DFT results

crystal, space group, theory, remark, result
monoclinic Mg₄Ni₆Ge₂O₁₂(AsO₄), Cm, r²SCAN+DMFT at 600 K with no U on the anions, "as a metal, which may be false", "∫σ_DMFT(ω)dω/∫σ_band(ω)dω for ħω below 0.5 eV 9 %; visible light transmittance of a 10 nm metal film (DMFT) 90 %; solar-weighted absorptance of a smooth, flat surface from dynamical mean-field theory 89 %; DMFT-calculated linear absorption coefficient for 5000 nm light 9.1 per μm; reflectivity at 5000 nm (DMFT) 55 %; energy gap of the paramagnetic phase in the DMFT optical-response calculation 0.0 eV"
monoclinic Sc₈Hf₃TaN₁₂, C2, r²SCAN+DMFT at 600 K with no U on the anions, -, ∫σ_DMFT(ω)dω/∫σ_band(ω)dω for ħω below 0.5 eV 102 %; daylight transmittance at a film thickness of 10 nm from dynamical mean-field theory 88 %; fraction of incident solar energy absorbed by the flat metal surface in DMFT 36 %; DMFT-calculated linear absorption coefficient for 633 nm light 37.2 per μm; reflectivity at 633 nm (DMFT) 72 %; energy gap of the paramagnetic phase in the DMFT optical-response calculation 0.0 eV
orthorhombic VWO₄, Cmmm, r²SCAN+DMFT at 600 K with no U on the anions, "as a metal, which may be false", ∫σ_DMFT(ω)dω/∫σ_band(ω)dω for ħω below 0.5 eV 3 %; visible light transmittance of a 10 nm metal film (DMFT) 62 %; fraction of incident solar energy absorbed by the flat metal surface in DMFT 78 %; DMFT-calculated linear absorption coefficient for 633 nm light 9.6 per μm; reflectivity at 633 nm (DMFT) 24 %; energy gap of the paramagnetic state in the DFT+DMFT calculation of optical properties 0.0 eV
orthorhombic NiIrO₄, Cmmm, r²SCAN+DMFT at 600 K with no U on the anions, -, "∫σ_DMFT(ω)dω/∫σ_band(ω)dω for ħω below 0.5 eV 57 %; visible light transmittance of a 10 nm metal film (DMFT) 39 %; solar-weighted absorptance of a smooth, flat surface from dynamical mean-field theory 56 %; DMFT-calculated linear absorption coefficient for 5000 nm light 18.4 per μm; reflectivity at 5000 nm (DMFT) 75 %; energy gap of the paramagnetic phase in the DMFT optical-response calculation 0.0 eV"
hexagonal Ba₃LaTi₄O₁₂, P6₃/mmc, r²SCAN+DMFT at 600 K with no U on the anions, -, "∫σ_DMFT(ω)dω/∫σ_band(ω)dω for ħω below 0.5 eV 87 %; visible light transmittance of a 10 nm metal film (DMFT) 93 %; solar-weighted absorptance of a smooth, flat surface from dynamical mean-field theory 84 %; DMFT-calculated linear absorption coefficient for 5000 nm light 16.1 per μm; reflectivity at 5000 nm (DMFT) 78 %; energy gap of the paramagnetic phase in the DMFT optical-response calculation 0.0 eV"